Computed values

DFT-PBEsol gives Ba2SrCu3O6 [C2/m] (+2.4% biaxial strain in the (100) plane) (remark: without LO-TO splitting) a highest optical phonon frequency at Γ of 415 1/cm. DFT-PBEsol gives HfTi$_2$NbN$_4$ [Pmm2] (on the lattice of HfZr2NbN4) an intrinsic resistivity at 300 K of 54.9 μΩ·cm.